First-principles data

With RPBE on rescaled r2SCAN geometries, we obtain for a free-standing wire, 1 nm across and running along [001], of titanium disilicide [Fddd] (with a the shortest axis and c the longest, 48 atoms per repeat, as Ti16Si32, 300 K, current along the wire) (remark: not checked against measurements; partly reconstructed from the ideal cut; functionals differ widely on its moments; the k-mesh may miscount a channel) a conductance in the ballistic limit (Fermi energy shifted by -0.2 eV) of 2.29 G₀, a conductance in the ballistic limit (Fermi energy shifted by -0.1 eV) of 1.89 G₀, a conductance in the ballistic limit (Fermi energy shifted by +0.1 eV) of 2.52 G₀ and a conductance in the ballistic limit (Fermi energy shifted by +0.2 eV) of 2.19 G₀.